{"formula": "monoclinic ZrO2", "sg": "P21/c", "xc": "MACE-MPA-0 (machine-learned potential)", "energy relative to the fluorite structure [meV/atom]": -73.04}